Task: estimate the HSE06 result for intermetallic La2Rh3Ni [#166].
Answer: E_form -0.71 eV atom⁻¹

Task: estimate the r2SCAN result for the strontium cadmium hydride Sr2CdH6 [#225].
Answer: E_form -0.31 eV atom⁻¹